Calculated properties

diamond-cubic Ge (Fd-3m), vacancy of Ge next to interstitial F, at the measured lattice, charge 0, spin 1/2, about Cs symmetry, nucleus: Ge with 4 Ge at 2.44 to 2.47 Å, 6.08 Å from the atom with the most spin, mean of 2 alike by HSE06 hybrid DFT (remark: sensitive to the k-mesh; the isotropic part lacks core polarization) => smallest-magnitude principal value of the ⁷³Ge hyperfine tensor -14.6 MHz, principal HFCC A(⁷³Ge), intermediate in magnitude -14.8 MHz, largest-magnitude principal value of the ⁷³Ge hyperfine tensor -16.8 MHz
rutile germanium oxide, Ru(Ge), charge +1, spin 3/2, about D2h symmetry, nucleus: Ge with 6 O at 1.87 to 1.95 Å, 3.48 Å from the atom with the most spin, mean of 4 alike by HSE06 hybrid DFT (remark: the isotropic part lacks core polarization) => smallest-magnitude principal value of the ⁷³Ge hyperfine tensor -0.36 MHz, principal HFCC A(⁷³Ge), intermediate in magnitude -0.38 MHz, largest-magnitude principal value of the ⁷³Ge hyperfine tensor -0.72 MHz